First-principles data

Within r²SCAN+rVV10, a perovskite SrZrO3 supercell of 8 formula units with 1 O replaced by N and another 1 by F (most stable arrangement identified, P1 cell fully relaxed at 0 GPa) (remark: not checked against measurements) is found to have a relative contribution of O orbitals to the CB edge of 0.06.